Calculated properties

## AgSbSe2 (R-3m)
DFT (r2SCAN) results
400–700 nm absorption cross section per volume of a sphere in water in the small-particle limit: 6.3 μm²/μm³
700–1350 nm absorption cross section per volume of a sphere in water in the small-particle limit: 0.87 μm²/μm³

## Ti4IrZn (P4/mmm, no. 123)
DFT (r2SCAN) results
400–700 nm absorption cross section per volume of a sphere in water in the small-particle limit: 13 μm²/μm³
700–1350 nm absorption cross section per volume of a sphere in water in the small-particle limit: 3.6 μm²/μm³

## Ti4HgGaN2 (P-6m2, no. 187)
DFT (r2SCAN) results
400–700 nm absorption cross section per volume of a sphere in water in the small-particle limit: 16 μm²/μm³
700–1350 nm absorption cross section per volume of a sphere in water in the small-particle limit: 4.6 μm²/μm³

## FrEuF3 (Pm-3m, no. 221)
DFT (r2SCAN) results
400–700 nm absorption cross section per volume of a sphere in water in the small-particle limit: 6.3 μm²/μm³
700–1350 nm absorption cross section per volume of a sphere in water in the small-particle limit: 0.50 μm²/μm³

## YMgCu2 (Fm-3m, no. 225)
DFT (r2SCAN) results
400–700 nm absorption cross section per volume of a sphere in water in the small-particle limit: 31 μm²/μm³
700–1350 nm absorption cross section per volume of a sphere in water in the small-particle limit: 4.6 μm²/μm³

## EuNi2Si2N (I4/mmm)
DFT (r2SCAN) results
400–700 nm absorption cross section per volume of a sphere in water in the small-particle limit: 25 μm²/μm³
700–1350 nm absorption cross section per volume of a sphere in water in the small-particle limit: 8.4 μm²/μm³

## SrBiSb (Cmcm, no. 63)
r2SCAN+rVV10 results
400–700 nm absorption cross section per volume of a sphere in water in the small-particle limit: 24 μm²/μm³
700–1350 nm absorption cross section per volume of a sphere in water in the small-particle limit: 4.8 μm²/μm³

## La2Pt6CuB (R-3m, no. 166)
DFT (r2SCAN) results
400–700 nm absorption cross section per volume of a sphere in water in the small-particle limit: 16 μm²/μm³
700–1350 nm absorption cross section per volume of a sphere in water in the small-particle limit: 4.8 μm²/μm³